According to HSE06, rhombohedral BiFeO3 (space group R3c) (+2% biaxial strain parallel to (10-10), zero out-of-plane strain) has a theoretical minimum direct band gap of 3.673 eV, a maximum site-projected spin moment of 4.069 μB, a strain energy of 5.818 meV per atom and a mean in-plane normal stress in the tension-positive convention of 3.558 GPa. When unstrained BiFeO3 (R3c) is measured, the ordered moment is 3.8 μB (for Fe, approximate).

At the r2SCAN level, beta-HfMo2O8 (space group C2/c) shows a frequency of the lowest Γ-point optical mode (negative values denote imaginary frequencies) of 68.84 1/cm.

At the r²SCAN+D3(BJ)-ATM level, ScNbO4 (space group F-43m) shows an enthalpy of formation of -3.10 eV atom⁻¹.

According to vdW-DF3-opt2, Ni3Sb (space group I4/mmm) has a density of electronic states g(E) within roughly 0.4 eV on either side of the Fermi level of 0.859 states/eV per atom.